transition-state theory on rev-vdW-DF2//r2SCAN+rVV10 predicts that the reaction O-H* + HfCp(NMe2)3 → O-Hf(C5H5)(NMe2)2* + HNMe2 (HfCp(NMe2)3 = (cyclopentadienyl)tris(dimethylamido)hafnium) at a full inhibitor layer of trimethoxy(phenyl)silane (bound by SiPh(OMe)3 + H* → SiC8H11O2* + CH4O; 2.1 per nm²), less one molecule per cell, on amorphous SiO2 with 4.1 OH per nm² (1.45 nm² cell, gas at 10 Pa) (remark: not checked against measurements; one patch of a glass that a learned potential made; the reference layer relaxed to a lower form; the slab has a lower form; with estimated vibrations) has a Arrhenius activation energy of the reaction from the adsorbed state (250 °C) of 0.29 eV, a log10 of the rate constant of the reaction from the adsorbed state in s⁻¹ (250 °C) of 9.2, a log10 of the reverse rate constant in s⁻¹ (250 °C) of 9.0 and a log10 of the reaction probability per collision (250 °C) of -1.4.